First-principles data

| Formula | System | Method | Remark | Log10 of the rate constant of the reaction from the adsorbed state in s⁻¹ (250 °C) |
|---|---|---|---|---|
| a-SiO<sub>2</sub> (4.1 OH/nm²) | reaction O-H* + Ru(cymene)(chd) → O-Ru(chd)(cymene·H)* (Ru(cymene)(chd) = (1,3-cyclohexadiene)(p-cymene)ruthenium) at a full inhibitor layer of (dimethylamino)trimethylsilane (bound by SiMe3(NMe2) + H* → SiC3H9* + C2H7N; 2.8 per nm²), supercell area 1.45 nm², p<sub>gas</sub> = 10 Pa | transition-state theory on HSE06-D3(BJ)//r2SCAN+rVV10 | not checked against measurements; from a constrained structure, not a true saddle; includes a rearrangement of the surface; one patch of a glass that a learned potential made; the slab has a lower form; with estimated vibrations | -34.1 |
| amorphous Al2O3 with 7.2 OH per nm² | reaction GeH4 → GeH3* + H*, 1.11 nm² cell, gas at 10 Pa | transition-state theory on rev-vdW-DF2//r2SCAN+rVV10 | this method missed its lab check on sticking probabilities; includes a surface proton's move; one patch of a glass that a learned potential made; the slab has a lower form; with estimated vibrations | 0.9 |